Calculated properties

crystal & system & method & remark & result \\
\hline
unsupported 8-cation-layer (101) slab cleaved from ferroelectric o-HfO$_2$ (Pca21) & polar axis c, at +1.5% biaxial strain, with 1 × (OH⁻ added on the positive face and H⁺ added on the negative face) per 37 Å² cell & r2SCAN on r2SCAN+rVV10 geometries & not checked against measurements; the bare film is only metastable & energy change from the bare film (per pair of charges put on the faces, taking up H2O, negative if favorable) -3.005 eV \\
a free-standing (001) film of 3 cation layers cut from polar orthorhombic (Pca21) Hf0.5Zr0.5O2 & polar axis c, Hf and Zr in alternate planes, with 2 H2O taken up on each face and 1 × (H⁺ taken off on the positive face and H⁺ added on the negative face) per 26 Å² cell & r2SCAN+rVV10 & not checked against measurements; the bare film is only metastable & energy change from the bare film (per cell, taking up H2O, negative if favorable) -9.019 eV \\